Calculated properties

Task: estimate the HSE06 result for the (110) facet of Fe2CuAl3 [P4/mmm, No. 123] (4.1 Å film).
Answer: density of states within about 0.2 eV of the Fermi energy 0.266 states/eV per atom, spin polarization near the Fermi level -45.49 % and highest spin moment of any atom 2.957 μ_B

Task: estimate the WC result for In4Bi [C2/m, No. 12].
Answer: density of states within about 0.2 eV of the Fermi energy 0.461 states/eV per atom